When Nb5W2Re2Sn in R-3m, No. 166 is calculated with DFT (r2SCAN), the magnetic moment is 0.00 μ_B/atom.
When LiNiSe2 in P-3m1, No. 164 is calculated with r2SCAN+rVV10, the magnetic moment is 0.25 μ_B/atom.
We ran r2SCAN+U on BaMoO3 in Fm-3m, No. 225 and found that its magnetic moment is 0.20 μ_B/atom.
We ran r2SCAN+rVV10 on ordered K0.5Na0.5NbO2 in R-3m, No. 166 and found that its magnetic moment is 0.00 μ_B/atom.
When KTlPb in P63/mmc is calculated with hybrid DFT (HSE06), the magnetic moment is 0.00 μ_B/atom.
When Sr2P2Se6 in P21/c, No. 14 is calculated with HSEsol, the magnetic moment is 0.00 μ_B/atom.
When Cs2(PF6)I in P312, No. 149 is calculated with r2SCANh, the magnetic moment is 0.00 μ_B/atom.
When Sc5Ge3 in P63/mcm, No. 193 is calculated with DFT (PBE), the magnetic moment is 0.00 μ_B/atom.
When Nb6PtAu in Pm-3, No. 200 is calculated with DFT (r2SCAN), the magnetic moment is 0.00 μ_B/atom.
We ran DFT (r2SCAN) on Mn(OH)3·H2O in Pc, No. 7 and found that its magnetic moment is 0.00 μ_B/atom.
When Li3Mn(CN2)N in P4/nmm, No. 129 is calculated with DFT (r2SCAN), the magnetic moment is 0.00 μ_B/atom.
We ran DFT (r2SCAN) on NiCu2ZnSb2 in Pmm2, No. 25 and found that its magnetic moment is 0.00 μ_B/atom.
When Zn2SnSe4 in I-4, No. 82 is calculated with hybrid DFT (HSE06), the magnetic moment is 0.00 μ_B/atom.
We ran DFT (r2SCAN) on ordered Sr0.5Ca1.5Si in I-42d, No. 122 and found that its magnetic moment is 0.00 μ_B/atom.
We ran r2SCAN+rVV10 on CsCuF3 in I4/mcm, No. 140 and found that its magnetic moment is 0.00 μ_B/atom.
We ran DFT (PBEsol) on LaCoC in P42/mmc and found that its magnetic moment is 0.00 μ_B/atom.